DFT results

According to rVV10, GeZnO$_{2}$ (Pmma) has a heat of formation of -1.14 eV per atom.
At the DFT (PBE) level, TaNbSi (P3m1) shows a heat of formation of -0.04 eV per atom.
According to DFT (PBEsol), NiPtGeSi (Pmn2$_{1}$) has a heat of formation of -0.55 eV per atom.
At the PET-OMat-S (machine-learned potential) level, 4H-SiC (initial space group P63mc, form 2) shows a heat of formation of -0.26 eV per atom. Measurements on it find a formation enthalpy of -66.6 kJ/mol, or -0.345 eV/atom (4H).
At the PW91 level, Ga2AlNP2 (Imm2) shows a heat of formation of -0.45 eV per atom.
According to PW91, Ni$_{4}$Cu$_{5}$Sn$_{3}$ (P3m1) (remark: doubtful: it includes the strain energy of another functional's geometry) has a heat of formation of -0.02 eV per atom.
At the DFT (r2SCAN) level, Na$_{2}$Nb$_{2}$O$_{3}$S$_{3}$ (R3) shows a heat of formation of -1.77 eV per atom.
According to DFT (PBEsol), TaSi$_{2}$C$_{3}$ (P3m1) (remark: doubtful: it includes the strain energy of another functional's geometry) has a heat of formation of -0.08 eV per atom.